Simulation summary

At the r2SCAN level, the (110) surface plane of Cd$_{4}$Ni in Im$\bar{3}$m (remark: on (110), O nearest to Cd, H to Ni) shows a kinetic barrier to dissociative adsorption of H$_{2}$O gas with the r2SCAN meta-GGA of 0.54 eV, an energy barrier for H$_{2}$O dissociation from the molecularly adsorbed state (r²SCAN) of 0.80 eV and a transition-state (TS) energy for H$_{2}$O splitting at the r2SCAN level of 0.54 eV.
According to r2SCAN, the (130) surface of Ta3ZnN in Cmcm (remark: on (130), with the saddle 0.48 eV below the gas) has a kinetic barrier to dissociative adsorption of H$_{2}$O gas with the r2SCAN meta-GGA of 0.00 eV.